First-principles data

With harmonic transition-state theory on optB88-vdW//rev-vdW-DF2, we obtain for the reaction Rh(acac)(cod)* → Rh(cyclo[CH2CH2CHCHCH2CHCHCH])(acac)* + H* on Rh(111) precovered with 10.2 H per nm² (1.57 nm² cell, acac: acetylacetonate, cod: 1,5-cyclooctadiene) (remark: the same calculation in rev-vdW-DF2 missed its lab check on clean surfaces' barriers; any barrier to entering the layer is left out; may be too fast, as any rise to the separated fragments isn't counted) a log10 of the reaction probability per collision from the gas (300 °C, if the layer doesn't block it) of 0.0.

Calculations on an inhibitor layer of ethanol (bound by EtOH + OH* → C2H5O* + H2O) on amorphous WO3, OH coverage 4.1 nm⁻² (native WOx model) (1.46 nm² periodic slab model) with optB88-vdW//r2SCAN+rVV10 (remark: r2SCAN+rVV10 missed its lab check on layers' densities and losses; one patch of a glass that a learned potential made; this layer may not form) yield a reaction energy per added molecule (from 0 to 0.7 per nm²) of -0.46 eV, a reaction energy per added molecule (from 0.7 to 1.4 per nm²) of -0.48 eV, a reaction energy per added molecule (from 1.4 to 2 per nm²) of -0.28 eV and a reaction energy per added molecule (from 2 to 2.7 per nm²) of -0.25 eV.

With B2GP-PLYP-D3(BJ)//ωB97X-D3(BJ), we obtain for the gas-phase ion-pair formation e⁻ + CuH(vtms) → Cu(vtms)⁺ (rearranged) + H⁻ + e⁻ (vtms: vinyltrimethylsilane) (remark: not checked against measurements) a thermochemical threshold energy at 0 K of 8.44 eV.

Calculations on the electron-attachment-induced cleavage of vapor-phase TiHF into neutral TiF and the atomic hydrogen anion with PBE0-D3(BJ)//ωB97X-D3(BJ) (remark: not checked against measurements) yield a thermochemical threshold energy at 0 K of 2.08 eV.

Calculations on the flat-layered hexagonal phase of GaN, with out-of-plane buckling not allowed (film constrained in plane to the (0001) net of the wurtzite phase, equibiaxial strain -2%) with r2SCAN+rVV10 yield a volume per cation site of 22.19 Å³, a c/a ratio of 1.698 and a mean in-plane stress (positive if tensile) of -33.2 GPa.

With r2SCAN on r2SCAN+rVV10 geometries, we obtain for one Ar atom in silicon oxycarbide (amorphous, 9 at% C, 0 at% H, model formula Si42C10O64) (single-cell bottleneck in a ring containing 10 silicon, 1 carbon and 9 oxygen atoms, center-to-nearest-atom distance 2.33 Å in the pristine glass, closest approach 2.57 Å between Ar and O) (remark: not checked against measurements; the glass is a bond-switching model) a barrier to permeation (highest point of the easiest path through the glass, relative to the free gas) of 1.12 eV and a barrier to diffusion (highest point of the easiest path through the glass, relative to the lowest site) of 1.21 eV.

Calculations on SiH3Cl adsorbed on bare TiN(100) (coverage 0.86 per nm², intact) with rev-vdW-DF2 (remark: the program warned about an electronic state; at best metastable, as a reacted form is lower in r2SCAN+rVV10) yield a shortest bond from adsorbate H to surface Ti of 1.97 Å.

Calculations on a Ga atom (bonded to 4 O; 3.01 Å from the defect) at interstitial H (charge +1; as a hydroxyl; nearest metals Zn at 2.3 Å, Zn at 2.4 Å, Zn at 2.4 Å, In at 2.5 Å and Ga at 3.0 Å) in amorphous In-Ga-Zn-O (In:Ga:Zn = 4:2:3) with r²SCAN (remark: not checked against measurements; a learned potential made the glass; without the cell's charged background, about 0.2 eV higher per unit of positive charge; with the core hole its sign may differ) yield an initial-state Ga 1s binding-energy shift (relative to its element's mean in the defect-free film) of 0.36 eV and an initial-state Ga 1s binding-energy shift (relative to the same atom without the defect) of 0.10 eV.